a-InGaZnO₄ (cooling rate 3 K/ps), Ga atom (bonded to 5 O; 3.26 Å from the defect) at an O vacancy holding two H (charge 0; as two H on metals; the missing O was bonded to 2 In, 1 Ga and 1 Zn; nearest metals Ga at 1.7 Å, Zn at 2.0 Å, In at 2.2 Å, In at 2.6 Å and Zn at 3.3 Å) | HSE06 on r2SCAN geometries (remark: such values missed their lab check; a learned potential made the glass) | ⁷¹Ga quadrupolar coupling constant C_Q 16.1 MHz